According to r²SCAN, LaNiPdGa (P-6m2) has a lanthanum 5d density of states at the Fermi energy per eV per lanthanum atom of 0.64, a lanthanum 4f density of states at the Fermi energy per eV per lanthanum atom of 0.095, a nickel 3d density of states at the Fermi energy per eV per nickel atom of 0.47, a palladium 4d density of states at the Fermi energy per eV per palladium atom of 0.18, a gallium 4s density of states at the Fermi energy per eV per gallium atom of 0.041 and a gallium 4p density of states at the Fermi energy per eV per gallium atom of 0.63.
According to r²SCAN, potassium beryllium fluoroborate (KBe<sub>2</sub>(BO<sub>3</sub>)F<sub>2</sub>) (R32) has a V<sub>zz</sub>(K) of 2.87 ×10²¹ V/m², an EFG asymmetry parameter η at the K site of 0.00, a K quadrupolar coupling magnitude of 4.18 MHz, a highest pure quadrupole resonance frequency of potassium of 2.09 MHz, a V<sub>zz</sub>(Be) of -0.187 ×10²¹ V/m² and an EFG asymmetry parameter η at the Be site of 0.00.
At the r2SCAN+rVV10 level, NpZnBr<sub>6</sub> (P-31m) shows a distance to the convex hull of 39 meV/atom, an energy of cohesion of 3.28 eV per atom, a mass density of 5.12 g/cm3 and a formation energy with SOC of -1.335 eV per atom.
At the r2SCAN+rVV10 level, PdLiH<sub>2</sub>F<sub>8</sub> (P-1) shows a Bader volume averaged over Li sites of 3.0 Å^3, a Bader volume averaged over Pd sites of 9.7 Å^3, a Bader volume averaged over H sites of 1.1 Å^3 and a Bader volume averaged over F sites of 14.1 Å^3.
At the r²SCAN level, SnZr<sub>4</sub>C<sub>2</sub>P (P-6m2) shows a DOS at the Fermi level (SOC included) of 0.26 per eV per atom.
According to r²SCAN, AlMg<sub>2</sub> (C2/m) has a ΔH<sub>f</sub> of 0.04 eV per atom.
At the r²SCAN level, PtCuLa<sub>2</sub>O<sub>6</sub> (C2/m) shows a hole band mass in a direction inclined at 14° to [100] of 3.1 m0, a valence-band hole effective mass at an angle of 14° to the reciprocal axis c* of 6.3 m0 and a hole effective mass along b of 7.0 m0.
At the r²SCAN level, Pd<sub>3</sub>Ca<sub>2</sub>As (R-3m) shows an elastic shear modulus of 33.0 GPa, an elastic modulus of 88.9 GPa, a Poisson's coefficient ν of 0.35, a mass density of 6.99 g/cm3, a bulk modulus of elasticity of 95.6 GPa and a universal elastic anisotropy index of 0.77.